First-principles data

When an In atom (bonded to 6 O; to 5 O without the defect; 3.95 Å from the defect) at interstitial H (charge -1; as H on metal; nearest metals Ga at 1.6 Å, In at 2.1 Å, In at 2.7 Å, Zn at 3.3 Å and In at 3.4 Å) in InGaZnO4 in the amorphous state is calculated with HSE06 on r2SCAN geometries (remark: such values missed their lab check, which had only other elements; a learned potential made the glass; usually not the lowest form at this charge), the C_Q(¹¹⁵In) is -301 MHz.